Calculated properties

Compound	Symmetry	System	Functional	Remark	Result
amorphous In-Ga-Zn oxide (In:Ga:Zn = 3:1:1)	-	O atom (bonded to 3 In and 1 Zn; 3.14 Å from the defect) at an O vacancy (charge 0; the missing O was bonded to 3 In; nearest metals In at 1.7 Å, In at 1.9 Å, In at 2.0 Å, In at 3.6 Å and Zn at 3.7 Å)	DFT-r2SCAN	not checked against measurements; a learned potential made the glass; with the core hole its sign may differ	initial-state O 1s core-level shift (CLS) from the mean O binding energy in the defect-free film 0.41 eV; initial-state ΔBE(O 1s) vs. the same atom without the defect 0.03 eV
amorphous SiBCN (hydrogen content 8 at.%, cell composition Si$_{28}$B$_{24}$N$_{54}$C$_8$H$_{10}$)	-	one NO molecule	transition-state theory on r2SCAN on r2SCAN+rVV10 geometries	not checked against measurements; the glass is a bond-switching model; the search can miss sites where the gas takes an electron or reacts; for the intact gas, which may also react with the glass; may be too low, as a cell with no path isn't counted; uncertain by an order of magnitude or more; a real film may be far more permeable; in some cells what the saddle joins is unconfirmed, or the barrier is only a lower bound for its path, or the top is approximate, as no saddle converged	log10 P (P in mol m⁻¹ s⁻¹ Pa⁻¹, dilute gas, 200 °C, median of 4 cells) -26.8; log10 P (P in mol m⁻¹ s⁻¹ Pa⁻¹, dilute gas, 400 °C, median of 4 cells) -23.4
melt-quenched amorphous InGaZnO$_4$ (quench rate 3 K/ps)	-	Ga atom (neighbours O at 1.84, 1.84 and 1.87 Å; H at 1.62 Å; nearest metal Ga at 3.01 Å; 1.62 Å from the defect) at an O vacancy holding one H (charge 0; as H on metal; the missing O was bonded to 1 In, 1 Ga and 2 Zn; nearest metals Ga at 2.0 Å, In at 2.1 Å, Zn at 2.1 Å, Ga at 2.9 Å and Zn at 3.3 Å)	DFT-r2SCAN	not checked against measurements; a learned potential made the glass; this method's Ga and In couplings were 30 to 70% too small in two measured radicals; the isotropic part lacks core polarization; this form is never the stable one in HSE06	⁶⁹Ga isotropic hyperfine coupling constant 142 MHz; ⁶⁹Ga hyperfine tensor eigenvalue closest to zero 135 MHz; ⁶⁹Ga hyperfine coupling A$_{yy}$ (intermediate-magnitude principal value) 136 MHz; largest-magnitude principal value of the ⁶⁹Ga hyperfine tensor 155 MHz
amorphous In-Zn oxide (In:Zn = 1:5)	-	random atom, defect-free	LAK ΔSCF on r2SCAN geometries	not checked against measurements; a learned potential made the glass	mean O 1s binding-energy shift of the 20 sites coordinated by 1 In and 3 Zn, referenced to the mean for O in the defect-free film -0.02 eV; O 1s core-level shift (CLS) averaged over the 16 sites with 4 Zn as bonded neighbours and referenced to the mean O binding energy in the defect-free film 0.00 eV; mean Zn 2p binding energy of 12 sites minus that of all Zn atoms in the defect-free film -0.01 eV; Zn 2p core-level binding energy shift relative to the Zn average in the defect-free film (minimum over 12 sites) -0.24 eV; highest Zn 2p core-level shift among 12 sites, relative to the mean Zn 2p binding energy of the defect-free film 0.27 eV; 1σ width of the Zn 2p core-level shift (CLS) distribution for 12 sites 0.17 eV
unsupported (0001) nanosheet of 2 cation layers taken from the wurtzite polymorph of AlN (P6_3mc)	-	2×2 cell, with 3 × (OH⁻ added on the positive face and H⁺ added on the negative face) per 33 Å² cell	one-shot HSE06 on r2SCAN+rVV10 orbitals and geometries	this method missed its lab check; it may have no barrier to the lower form; sensitive to the arrangement of H; only metastable; the k-mesh can miss a band edge	E$_{vac}$ − E$_{VBM}$(bulk) at the positive polar surface 7.53 eV; bulk-referenced IP on the negative side of the polarization 5.40 eV
Au1 Sn1	#194	cleavage along the (10-10) plane, NiAs-type structure, cut between atomic planes 1.26 Å apart, with Sn outermost on both sides	DFT-r2SCAN	not checked against measurements	relaxed work of separation W$_{sep}$ in the 1×1 surface cell (both surfaces combined) 1.214 J m-2; ideal work of separation W$_{sep}$ to create two unrelaxed surfaces 1.302 J m-2; peak tensile stress in unrelaxed cleavage 8.66 GPa; opening displacement at peak traction 0.45 Å; rigid separation energy per cut bond 0.50 eV
Ir	Fm-3m	randomly placed Ti atoms on Ir sites, 5.8 per 100 lattice sites, atoms at rest, averaged over directions	LDA + Kubo-Greenwood on PBEsol geometries	spin-orbit coupling, which is left out, would probably raise it	residual electrical resistivity 18.3 uOhm cm; specific residual resistivity of the defects ρ$_0$/c 3.2 μΩ cm per % of sites
Si(OEt)4 adsorbed on fluorinated anatase TiO2(101), with 5.2 terminal F and 5.2 bridging F per nm²	-	coverage 0.86 per nm², intact	r2SCAN+rVV10	the gap nearly closes, so it's sensitive to the cell and method	min. nonbonded d(H···Ti), H in adsorbate, Ti in surface 3.20 Å
amorphous indium-zinc oxide (2:1 In:Zn)	-	O atom (bonded to 4 In; 3.95 Å from the defect) at interstitial H (charge +1; as a hydroxyl; nearest metals Zn at 2.4 Å, In at 2.8 Å, In at 2.8 Å, In at 2.9 Å and In at 3.2 Å)	DFT-r2SCAN	not checked against measurements; a learned potential made the glass; without the cell's charged background, about 0.2 eV higher per unit of positive charge; with the core hole its sign may differ	initial-state O 1s core-level shift (CLS) from the mean O binding energy in the defect-free film -0.12 eV; initial-state ΔBE(O 1s) vs. the same atom without the defect 0.07 eV
decomposition of CHOH* into HCO* and H* over the Mo/Si-terminated (110) facet of MoSi$_2$ in its tetragonal phase	-	-	rev-vdW-DF2	not checked against measurements	reaction energy for separately adsorbed reactants and products -1.01 eV
NiSi2	Fm-3m	Pd on Ni's site	DFT-r2SCAN	not checked against measurements	solution energy of Pd relative to bulk Pd and bulk Ni 0.86 eV
added helium atom in amorphous Ta$_2$N	-	in one cell, at the most stable site, with nearby atoms Ta 2.20, N 2.23, N 2.40, N 2.49, Ta 2.78 Å away, without zero-point energy	DFT-r2SCAN	not checked against measurements; a learned potential made the glass	E$_{sol}$ per atom at the most stable site, He gas reference 1.24 eV
reactant complex (RC) for the abstraction TiBr$_4$(g) + GeH$_3$(g) → TiBr$_3$(g) + GeH$_3$Br(g)	-	doublet	r2SCAN-D4//ωB97X-D3(BJ)	not checked against measurements	ΔH(298 K) relative to separated reactants -2.5 kJ/mol
cubic Y2O3	Ia-3	Sc on Y's site, on the Y site with 6 O neighbours at a mean 2.28 Å, net spin 0 μB at charge 0 and 1 μB at charge -1	HISS	such values missed their lab check	vertical defect-to-conduction-band transition energy, initial charge -1 1.72 eV
the reaction MoCl3* → MoCl2* + Cl* on Si-terminated Mo3Si(110) precovered with 17.7 Si per nm²	-	1.35 nm² cell	harmonic transition-state theory on rev-vdW-DF2	this method missed its lab check on clean surfaces' barriers; the surface itself rearranges; an adsorbed state may be short-lived; the search may have missed a lower arrangement of the layer	log10 of the forward rate constant in s⁻¹ at 200 °C 10.9; log10 of the forward rate constant in s⁻¹ at 300 °C 11.2; log10 of the forward rate constant in s⁻¹ at 400 °C 11.4; 300 °C reverse rate constant per site at unit coverages, log10(k/s⁻¹) 4.8
ScI$_3$ adsorbate on the Al$_3$Sc(111) slab with mixed Al–Sc termination and a pre-existing adlayer of 5.2 C$_2$H$_5$ units per nm²	-	1.16 nm² cell	rev-vdW-DF2	this method missed its lab check on clean surfaces	chemisorption or physisorption energy (negative if bound) -1.39 eV
bare wurtzite ZnO(10-10)	-	ordered monolayer of the amine C18H39N (R-NH2 → RNH2*, R = octadecyl)	rev-vdW-DF2	not checked against measurements; a small difference, which magnifies errors	reaction energy ΔE$_r$ per molecule inserted into the monolayer (from 2.98 to 3.98 molecules/nm², negative if downhill) -2.6 eV; reaction energy ΔE$_r$ per molecule inserted into the monolayer (from 3.98 to 4.47 molecules/nm², negative if downhill) -2.0 eV
amorphous In-Ga oxide (In:Ga = 3:1)	-	In atom (bonded to 6 O at 2.08 to 2.35 Å), defect-free, quenched sample 5	r2SCAN with semicore states	such values missed their lab check, which had only other elements; a learned potential made the glass	¹¹⁵In C_Q -180 MHz
elementary step SiH$_3$CH$_3$* ⟶ CH$_3$* + SiH$_3$* on TaSi$_2$(10-12) (Si termination) precovered with 3.9 N(CH$_3$)$_2$/nm²	-	1.53 nm² cell	harmonic transition-state theory on optB88-vdW//rev-vdW-DF2	the same calculation in rev-vdW-DF2 missed its lab check on clean surfaces' barriers; the surface itself rearranges; the layer rearranges into a higher form than its reference, and a lower one may exist; only an estimate, as no saddle converged	300 °C reverse rate constant per site at unit coverages, log10(k/s⁻¹) -7.2
a-SiO$_2$ on a-InGaZnO$_4$ (model 2)	-	Zn atom (bonded to 4 O at 1.86 to 2.21 Å; 2.7 Å from the defect's centre; 1.2 Å into the amorphous InGaZnO4 from the interface) at an O vacancy with added N (charge +5; 2.8 Å into the amorphous InGaZnO4 from the interface) in a stack	DFT-HSE06	one small model of the interface; includes a wider rearrangement of the stack; an unsure alignment; atoms move off their sites; the defect has rebonded away from its first site	zinc partial atomic charge (IAO scheme, ground state) 1.54 e
bare C54-TiSi2(001)	-	C atom (bonded to O and S, and to Si and Ti of the surface) of intact adsorbed COS, coverage 0.64 per nm²	PBEsol ΔSCF on r2SCAN+rVV10 geometries	not checked against measurements; the thin slab distorts; the surface is metastable, as it has a lower form; partly dissociated, with a bond stretched by over 18%	C 1s CLS with the bare substrate's work function added, vs. gaseous COS (C site bonded to O and S) -6.18 eV
wurtzite GaN with 8.33% In on the cation sublattice	-	(0001) film at -1% biaxial strain, one quasi-random Ga44In4N48 cell, lowest unconstrained path found for polarization reversal in 48 formula units	r2SCAN+rVV10	not checked against measurements	polarization reversal barrier 124.9 meV per formula unit
SiC	P63mc	wurtzite structure, in tension along [2-1-10], other stresses relaxed	DFT-r2SCAN	-	transverse strain along [0001] at 1% tensile strain -0.1 %; transverse strain along [0001] at 2.5% tensile strain -0.2 %; transverse strain along [0001] at 5% tensile strain -0.4 %; transverse strain along [0001] at 7.5% tensile strain -0.5 %; transverse strain along [0001] at 10% tensile strain -0.7 %; transverse strain along [0001] at 12.5% tensile strain -0.9 %
amorphous SiO$_2$ containing 1.4 free OH per nm²	-	reaction Si(CF3COO)3* + CF3COOH(g) → Si(CF3COO)4* + H* (on O) at a top Si atom (originally bonded to 4 O), 1.45 nm² cell	r2SCAN+rVV10	not checked against measurements; a state is an ion pair, not a neutral adsorbed molecule; a state may be metastable; another Si also takes a fifth neighbour, which the equation doesn't show; crowded by its periodic images; one patch of a glass that a learned potential made; the site is in a strained three-membered ring; the surface is metastable, as it has a lower form	ligand-uptake reaction energy -0.86 eV
a-InGaZnO (In:Ga:Zn = 4:1:1)	-	O atom (bonded to 2 In and 1 Zn; 2.39 Å from the defect) at an O vacancy holding one H (charge -1; as H on metal; the missing O was bonded to 4 In; nearest metals In at 1.8 Å, In at 2.1 Å, In at 2.5 Å, In at 2.5 Å and Ga at 3.4 Å)	LAK on r2SCAN geometries	such values missed their lab check; a learned potential made the glass; it may ionize in a larger cell; metals trap two of the electrons, and in HSE06 such forms are almost never as stable as charge +1	oxygen-17 quadrupolar coupling C_Q 5.21 MHz
amorphous indium-gallium oxide (2:1 In:Ga)	-	Ga atom (bonded to 5 O; 3.60 Å from the defect) at an O vacancy (charge 0; the missing O was bonded to 2 In and 2 Ga; nearest metals Ga at 1.6 Å, Ga at 1.7 Å, In at 2.6 Å, In at 2.8 Å and Ga at 3.4 Å)	DFT-r2SCAN	not checked against measurements; a learned potential made the glass; includes a lasting rearrangement of the glass; with the core hole its sign may differ	initial-state Ga 1s core-level shift (CLS) from the mean Ga binding energy in the defect-free film -0.15 eV; initial-state ΔBE(Ga 1s) vs. the same atom without the defect -0.07 eV
β-Ga$_2$O$_3$	#12	vacancy–S defect pair (V$_{\mathrm{Ga}}$–S$_{\mathrm{O}}$), on the Ga site with 4 O neighbours at a mean 1.84 Å and the O site with 4 Ga neighbours at a mean 2.01 Å, net spin 1 μB at charge +2 and 0 μB at charge +1, in a metastable form at charge +2 and +1	HISS	it has rearranged away from the named sites; one charge is never the lowest (negative U); the same atoms are lower as another defect; such values missed their lab check	PL band width W(0 K) for electron capture by the +2 state 0.59 eV
monoclinic HfO$_2$	-	H–Sr defect pair (H$_{\mathrm{i}}$–Sr$_{\mathrm{Hf}}$), in its lowest form at each charge	DFT-HSE06	the pair may not be bound; not checked against measurements	(1-/3-) CTL above the VBM 4.49 eV; pressure coefficient of the (-1/-3) transition level relative to the valence band maximum 9 meV/GPa; rate of change with pressure of E$_C$ − E$_T$ for the (-1/-3) level -8 meV/GPa
transition state at which SiH$_4$ silylates V(N(CH$_3$)$_2$)4 in the gas phase, yielding V(N(CH$_3$)$_2$)3(SiH$_3$) + HN(CH$_3$)$_2$	-	doublet path	ωB97X-D3(BJ)	-	length of the breaking V–N bond 2.02 Å; Mayer bond order of the breaking V–N bond 0.59; length of the breaking H–Si bond 1.99 Å; Mayer bond order of the breaking H–Si bond 0.63; V-Si distance (forming bond) 3.93 Å; MBO(V···Si) for the bond being formed 0.11
c-In$_2$O$_3$	-	substitutional Mo on the In site (Mo$_{\mathrm{In}}$), charge +1, spin 1, on the In site with 6 O at a mean 2.19 Å, about C2 symmetry	DFT-HSE06	-	total indium spin population 0.06 electrons; total molybdenum spin population 1.62 electrons; total oxygen spin population 0.31 electrons
2×1 reconstructed Si$_{0.5}$Ge$_{0.5}$(100) surface, each dimer atom bearing one H, with F substituted for H at a density of 4.9 per square nanometre	-	recoil ejection of SiF2 from the surface, kick along the outward normal to the group SiF2 as a whole, which has 2 Si-Si bonds to the surface and whose Si lies 3.01 Å below the highest atom, 1.22 nm² cell at 0 K	PBEsol on r2SCAN geometries	not checked against measurements	energy cost of removing a neutral SiF$_2$ group with both fragment and surface held rigid 3.50 eV
Al_Ga with added F near the a-HfO$_2$/a-InGaZnO$_4$ interface	-	1.0 Å into the amorphous InGaZnO4 from interface 1	HISS	one site in one model; shallow levels aren't counted; the passivant doesn't stay bonded at the defect; includes a wider rearrangement of the stack	most stable defect charge state with the Fermi energy at the amorphous InGaZnO$_4$ valence-band edge 1 e; equilibrium charge state at E$_F$ = E$_C$ in a-InGaZnO$_4$ -1 e